Computed values

Q: What does HSE06+D3(BJ)//r²SCAN+rVV10 give for a 4-atom Co cluster on Si(111), with one CH3 on each top Si atom (unreacted with the surface) (remark: the same calculation in r2SCAN+rVV10 missed its lab check; may include a change of the surface itself; an atom lies within the surface; rests on an intact structure that is metastable against reacting with the surface; the program warned about an electronic state; the flat form isn't level)?
A: The energy of the heaped or upright form less the flat-lying form is -0.59 eV.

Task: estimate the r²SCAN+rVV10 result for a Mo cluster of 2 atoms on θ-TaN(0001) with the next N layer fully replaced by NH (unreacted on the surface) (remark: this method missed its lab check; rests on an intact structure that is metastable against reacting with the surface; the slab's magnetism may be an artefact; an idealized termination).
Answer: energy of the heaped or upright form less the flat-lying form -0.06 eV

Task: estimate the RPBE result for Sb_5 on NH-terminated TiN(111), NH filling every site of the next N layer (unreacted on the surface) (remark: the same calculation in r2SCAN+rVV10 missed its lab check; an idealized termination).
Answer: energy of the heaped or upright form less the flat-lying form -0.13 eV

Task: estimate the rev-vdW-DF2 result for a cluster of 6 Rh atoms on α-cristobalite SiO$_2$(101) terminated by 2.4 OSi(CH3)3 and 2.4 OH groups per square nanometer (unreacted on the surface) (remark: the same calculation in r2SCAN+rVV10 missed its lab check; may include a change of the surface itself; an atom lies within the surface; the flat form isn't level).
Answer: energy of the heaped or upright form less the flat-lying form -1.55 eV

Q: What does HSE06+D3(BJ)//r²SCAN+rVV10 give for W_n (n = 2) on a fluorinated α-Al$_2$O$_3$(0001) slab with 15.3 bridging F per nm² (unreacted on the surface) (remark: the same calculation in r2SCAN+rVV10 missed its lab check; the flat form isn't level)?
A: The energy of the heaped or upright form less the flat-lying form is 0.02 eV.

Q: What does GGA-PBEsol give for 4-atom Cu cluster on the Ir(111) surface (unreacted on the surface) (remark: the same calculation in r2SCAN+rVV10 missed its lab check)?
A: The energy of the heaped or upright form less the flat-lying form is 0.82 eV.

Task: estimate the r²SCAN+rVV10 result for a 6-atom Mo cluster on bare monoclinic HfO2(-111) (unreacted with the surface) (remark: this method missed its lab check).
Answer: energy of the heaped or upright form less the flat-lying form -1.33 eV

Task: estimate the GGA-PBEsol result for Cu_5 cluster on Ge(100)-(2×1) with H on both dimer atoms, one apiece (unreacted on the surface) (remark: the same calculation in r2SCAN+rVV10 missed its lab check; rests on an intact structure that is metastable against reacting with the surface).
Answer: energy of the heaped or upright form less the flat-lying form -0.01 eV

Q: What does rev-vdW-DF2 give for a cluster of 3 Au atoms on the clean β-Si$_3$N$_4$(0001) surface (unreacted on the surface) (remark: the same calculation in r2SCAN+rVV10 missed its lab check; the surface is metastable, as it has a lower form; the flat form isn't level)?
A: The energy of the heaped or upright form less the flat-lying form is 0.73 eV.

Q: What does r²SCAN+rVV10 give for a 3-atom Sb cluster on monolayer h-BN (unreacted with the surface) (remark: this method missed its lab check)?
A: The energy of the heaped or upright form less the flat-lying form is 0.13 eV.

Task: estimate the rev-vdW-DF2 result for Mo_4/Gr (unreacted on the surface) (remark: the same calculation in r2SCAN+rVV10 missed its lab check).
Answer: energy of the heaped or upright form less the flat-lying form -0.68 eV

Task: estimate the RPBE result for a 6-atom Au cluster on Ru(0001), with a full layer of H in fcc hollows (unreacted on the surface) (remark: the same calculation in r2SCAN+rVV10 missed its lab check; a larger cell may hold a lower, longer shape; rests on an intact structure that is metastable against reacting with the surface).
Answer: energy of the heaped or upright form less the flat-lying form -0.23 eV

Task: estimate the GGA-PBEsol result for 4-atom Sb cluster on the W(110) surface (unreacted on the surface) (remark: the same calculation in r2SCAN+rVV10 missed its lab check; a much lower form may have been missed; a larger cell may hold a lower, longer shape).
Answer: energy of the heaped or upright form less the flat-lying form 4.92 eV

Q: What does GGA-PBEsol give for W_4 cluster supported on a WSe$_2$ monolayer (unreacted on the surface) (remark: the same calculation in r2SCAN+rVV10 missed its lab check)?
A: The energy of the heaped or upright form less the flat-lying form is -1.16 eV.

Task: estimate the r²SCAN+rVV10 result for a cluster of 6 ruthenium atoms on an octahedrally coordinated (1T) SnS$_2$ monolayer (unreacted on the surface) (remark: this method missed its lab check; a larger cell may hold a lower, longer shape; rests on an intact structure that is metastable against reacting with the surface; its magnetic state differs between methods; the flat form isn't level).
Answer: energy of the heaped or upright form less the flat-lying form -1.32 eV

Q: What does GGA-PBEsol give for a supported Rh_4 cluster on bare RuO$_2$(110) (unreacted on the surface) (remark: the same calculation in r2SCAN+rVV10 missed its lab check; the slab's magnetism may be an artefact; its magnetic state differs between methods)?
A: The energy of the heaped or upright form less the flat-lying form is 0.81 eV.

Task: estimate the rev-vdW-DF2 result for Au_2 cluster supported on a MoS$_2$ monolayer (unreacted on the surface) (remark: the same calculation in r2SCAN+rVV10 missed its lab check).
Answer: energy of the heaped or upright form less the flat-lying form -0.42 eV

Q: What does rev-vdW-DF2 give for a 3-atom Pt cluster on bare AlN(10-10) (unreacted with the surface) (remark: the same calculation in r2SCAN+rVV10 missed its lab check)?
A: The energy of the heaped or upright form less the flat-lying form is 0.84 eV.